| Crystal | Symmetry | Theory | Remark | Energy of mixing ΔE_mix (reference states: Cs2RbIrH6 and K2RbIrH6, both in space group Fm-3m) [meV per atom] |
|---|---|---|---|---|
| CsKRbIrH6 | F-43m, no. 216 | DFT-LDA | doubtful: the cell and its end members may not have kept one structure | 7.255 |